According to HSE06, Fe on Ga's site in beta-Ga2O3 (C2/m) (charge 0, spin 5/2, on the Ga site with 6 O at a mean 2.00 Å, about Cs symmetry, nucleus: Ga with 4 O at 1.83 to 1.86 Å, 3.34 Å from the atom with the most spin, mean of 2 alike) (remark: the isotropic part lacks core polarization) has an isotropic ⁶⁹Ga hyperfine coupling a of 3.96 MHz and an axial ⁶⁹Ga hyperfine coupling b (A∥ = a + 2b) of 0.72 MHz.

At the PBEsol on HSE06 geometries level, Ge on Ga's site next to a vacancy of Ga in wurtzite GaN (P63mc) (charge 0, spin 1, about C1 symmetry, nucleus: Ga with 4 N at 1.93 to 1.96 Å, 3.33 Å from the atom with the most spin) (remark: the isotropic part lacks core polarization) shows an isotropic ⁶⁹Ga hyperfine coupling a of -38.7 MHz and an axial ⁶⁹Ga hyperfine coupling b (A∥ = a + 2b) of 0.69 MHz.